First-principles data

compound; space group; system; functional; remark; result; lab value
K2HgSnSe4; I-42m; -; HSE06 hybrid DFT; -; "theoretical largest energy gap near the Fermi level 2.409 eV; theoretical E_gap (HOMO-LUMO) 2.409 eV"; K2HgSnSe4 (tetragonal): band gap 2.01 eV
Sc3GaAl2N6; Pm; neutral N vacancy (V_N) (site 4 of 6), supercell of 24 atoms; DFT (PBEsol); -; "theoretical largest energy gap near the Fermi level 0.698 eV; theoretical E_gap (HOMO-LUMO) 0.000 eV"; -
PtGeS2Se; C2/m; neutral Ge-on-Se antisite (Ge_Se), supercell of 30 atoms; r²SCAN+rVV10+SOC; -; "theoretical largest energy gap near the Fermi level 0.988 eV; theoretical E_gap (HOMO-LUMO) 0.988 eV"; -
SnGe2Si5; P-42m; -; HSE06 hybrid DFT; -; "theoretical largest energy gap near the Fermi level 0.717 eV; theoretical E_gap (HOMO-LUMO) 0.717 eV"; -
Hg2Zn5S4Se3; Cm; -; HSE06 hybrid DFT; -; "theoretical largest energy gap near the Fermi level 0.764 eV; theoretical E_gap (HOMO-LUMO) 0.764 eV"; -
Sn3Pt2S8Se2; P3m1; -; optB88-vdW; -; "theoretical largest energy gap near the Fermi level 0.368 eV; theoretical E_gap (HOMO-LUMO) 0.368 eV"; -
SrHgAs2O7; P-1; substitutional N on the O site (N_O) (site 4 of 7), substituted fraction x = 1/28; HISS; -; "theoretical largest energy gap near the Fermi level 3.832 eV; theoretical E_gap (HOMO-LUMO) 3.832 eV; net spin magnetic moment per cell 1 μ_B; maximum atom-resolved spin moment 0.641 μ_B"; -
Cd4Zn4S7Se; P3m1; substitutional In on the Zn site (In_Zn) (site 3 of 4), substituted fraction x = 1/12; r2SCAN meta-GGA; doubtful: the moment doesn't fit the electron count, so bands are partly filled on this k-mesh; "theoretical largest energy gap near the Fermi level 1.278 eV; theoretical E_gap (HOMO-LUMO) 0.000 eV"; -
trirutile Ta2VO6; -; substitutional Zr on the Ta site (Zr_Ta), substituted fraction x = 1/8; HSE06 hybrid DFT; not the ground state; "theoretical largest energy gap near the Fermi level 0.938 eV; theoretical E_gap (HOMO-LUMO) 0.000 eV; net spin magnetic moment per cell 11 μ_B; maximum atom-resolved spin moment 2.245 μ_B"; -
CsMgH3; R-3m; substitutional Na on the Mg site (Na_Mg) (site 1 of 2), dopant: Na, 8.33%; DFT (PBEsol); -; "theoretical largest energy gap near the Fermi level 2.454 eV; theoretical E_gap (HOMO-LUMO) 0.000 eV"; -
Ba2CaS3; P-3m1; -; DFT (PBEsol); -; "theoretical largest energy gap near the Fermi level 1.915 eV; theoretical E_gap (HOMO-LUMO) 1.915 eV"; -
UO2F2; -; substitutional S on the F site (S_F) in a sheet, substituted fraction x = 1/14; HSE06 hybrid DFT; doubtful; theoretical largest energy gap near the Fermi level 2.288 eV; -
CdI2-type SiS2; -; substitutional Li on the Si site (Li_Si), substituted fraction x = 1/9; PBEsol+D3; -; "theoretical largest energy gap near the Fermi level 1.021 eV; theoretical E_gap (HOMO-LUMO) 0.000 eV"; -
KInTe2; I4/mcm; -; DFT-LDA; -; "theoretical largest energy gap near the Fermi level 0.906 eV; theoretical E_gap (HOMO-LUMO) 0.906 eV"; -
Cu2GeS2Te; Imm2; As substituting for S, 1 in 10; r2SCAN meta-GGA; -; "theoretical largest energy gap near the Fermi level 0.240 eV; theoretical E_gap (HOMO-LUMO) 0.000 eV"; -
SrZrGe2O7; C2; -; r²SCAN+D3(BJ); -; "theoretical largest energy gap near the Fermi level 4.700 eV; theoretical E_gap (HOMO-LUMO) 4.700 eV"; -